Simulation summary

BEEF-vdW predicts that orthorhombic VRh [Cmmm, #65] (remark: doubtful: it includes the strain energy of another functional's geometry) has a formation energy from the elements of -0.36 eV/atom.
BEEF-vdW predicts that tetragonal Zr2Pd3Ag [P4mm, #99] has a formation energy from the elements of -0.60 eV/atom.
DFT (r2SCAN) predicts that monoclinic ordered PtSi0.75Ge0.25 [Pm, #6] has a formation energy from the elements of -0.63 eV/atom.
DFT-PBEsol predicts that tetragonal ScAlSn [I4/mmm, #139] has a formation energy from the elements of -0.50 eV/atom.
DFT (r2SCAN) predicts that rhombohedral Zr2AlC [R3m, #160] has a formation energy from the elements of -0.75 eV/atom.
r²SCAN+rVV10 predicts that monoclinic Y6P3Te2S [C2/m, #12] has a formation energy from the elements of -1.93 eV/atom.
SevenNet-l3i5 (machine-learned potential) predicts that monoclinic AlInPSb [Cm, #8] has a formation energy from the elements of -0.28 eV/atom.
PET-OMAD-S+D3(BJ) (machine-learned potential) gives triclinic As2SnSe5 [P1, #1] a formation energy from the elements of -0.05 eV/atom.